monoclinic titania (TiO2) (space group C2), fluorine atom occupying an oxygen lattice site (FO) (site 3 of 5), site fraction 1/16 by SevenNet-l3i5 (machine-learned potential) → substitution energy -0.23 eV
trigonal In5AlP4As2 (space group P3m1), tellurium atom occupying an arsenic lattice site (TeAs) (next to 4 In), site fraction 1/8 by DFT (PBEsol) (remark: doubtful) → substitution energy 0.56 eV
trigonal Ti3Co3Ge2Si (space group P3), aluminum atom occupying a germanium lattice site (AlGe) (next to 3 Co and 6 Ti), site fraction 1/6 by DFT (PBEsol) → substitution energy 1.12 eV
monoclinic ordered Ga0.25Al0.75N (space group Cm), cadmium atom occupying a gallium lattice site (CdGa) (site 1 of 2), site fraction 1/4 by LAK (remark: doubtful: it includes the strain energy of another functional's geometry) → substitution energy 4.36 eV
willemite-II Si3N4 (space group I-43d), O substituting for N, 1 in 16 by PBE+D3(BJ) (remark: doubtful: it includes the strain energy of another functional's geometry) → substitution energy 1.24 eV
tetragonal scheelite BiVO4 (space group I41/a), Hf substituting for Bi, 1 in 4 by r2SCAN+rVV10 → substitution energy -5.59 eV
ringwoodite (dimagnesium silicate), antimony atom occupying a silicon lattice site (SbSi), site fraction 1/4 by DFT (PBEsol) (remark: doubtful) → substitution energy 5.64 eV
GaSb (space group P3m1), Cd substituting for Ga, 1 in 18 by PET-OMAD-S (machine-learned potential) → substitution energy 0.57 eV
ilmenite-type magnesium metastannate, antimony atom occupying a magnesium lattice site (SbMg), site fraction 1/8 by DFT (PBEsol) → substitution energy 5.81 eV
Al2AsSb (space group R3m), Se substituting for Sb, 1 in 7 by DFT (PBEsol) → substitution energy -0.47 eV
rhombohedral InAlO3 (space group R32), germanium atom occupying an indium lattice site (GeIn), site fraction 1/8 by DFT (PBE) (remark: doubtful: it includes the strain energy of another functional's geometry) → substitution energy 1.52 eV
rock-salt ZrN (space group Fm-3m), F substituting for N, 1 in 16 by DFT (PBE) → substitution energy 0.15 eV
monoclinic Ge2SiN4 (space group P2_1/m), carbon atom occupying a nitrogen lattice site (CN) (site 3 of 4), site fraction 1/16 by DFT (PBE) → substitution energy 2.83 eV
cubic ordered Cs0.25Rb0.75H (space group Pm-3m), potassium atom occupying a cesium lattice site (KCs), site fraction 1/4 by DFT-LDA (remark: doubtful: it includes the strain energy of another functional's geometry) → substitution energy -0.16 eV
orthorhombic TiTaAl4 (space group Imma), tin atom occupying an aluminum lattice site (SnAl) (site 2 of 4), site fraction 1/16 by PET-MAD-S 1.6 (machine-learned potential) → substitution energy 1.24 eV
rhombohedral Bi2RuFeO6 (space group R3), cadmium atom occupying a ruthenium lattice site (CdRu), site fraction 1/4 by DFT (PBE) (remark: not the ground state; doubtful) → substitution energy -1.31 eV
trigonal HfTaNbC3 (space group P-3m1), zirconium atom occupying a hafnium lattice site (ZrHf), site fraction 1/6 by PET-OMat-S (machine-learned potential) → substitution energy 0.21 eV
rhombohedral aluminum trifluoride, cadmium atom occupying an aluminum lattice site (CdAl), site fraction 1/8 by DFT (PBEsol) → substitution energy 9.41 eV
AlB2P3 (space group Cmc21), Si substituting for Al, 1 in 12 by PET-OMat-S (machine-learned potential) → substitution energy 0.81 eV
hexagonal Ga2ScN3 (space group P6_3mc), arsenic atom occupying a nitrogen lattice site (AsN) (next to 3 Ga and 1 Sc), site fraction 1/24 by vdW-DF-cx (remark: doubtful: it includes the strain energy of another functional's geometry) → substitution energy 2.11 eV
rhombohedral sodium lanthanum oxide (NaLaO2) (space group R-3m), mercury atom occupying a sodium lattice site (HgNa), site fraction 1/7 by PET-OMat-S+D3(BJ) (machine-learned potential) → substitution energy 3.02 eV
tetragonal copper dialuminide (CuAl2) (space group I4/mmm), platinum atom occupying a copper lattice site (PtCu), site fraction 1/9 by rev-vdW-DF2 (remark: doubtful: it includes the strain energy of another functional's geometry) → substitution energy -1.70 eV
Ca2CuO2Br2, tellurium atom occupying a bromine lattice site (TeBr) in a sheet, site fraction 1/8 by DFT (PBEsol) → substitution energy 2.83 eV
hexagonal TiMoSe4 (space group P-6m2), arsenic atom occupying a selenium lattice site (AsSe) (next to 3 Mo), site fraction 1/16 by PET-MAD-S 1.6 (machine-learned potential) (remark: doubtful: it includes the strain energy of another functional's geometry) → substitution energy 1.10 eV